Calculated properties

Q: What does r²SCAN molecular dynamics give for the recoil ejection of Si from the surface of Si(111), with one CH3 on each top Si atom (kick along the outward normal to the Si atom, which has 4 Si-Si bonds to the surface and lies 3.09 Å below the highest atom, 1.15 nm² cell at 0 K, one trajectory after a recoil of 16.5 eV)?
A: The elevation of Si relative to its starting height at an elapsed time of 5.14 fs is 0.54 Å, the elevation of Si relative to its starting height at an elapsed time of 10.62 fs is 1.07 Å, the elevation of Si relative to its starting height at an elapsed time of 15.57 fs is 1.52 Å, the elevation of Si relative to its starting height at an elapsed time of 22.27 fs is 2.05 Å, the elevation of Si relative to its starting height at an elapsed time of 30.32 fs is 2.59 Å and the elevation of Si relative to its starting height at an elapsed time of 37.8 fs is 3.00 Å.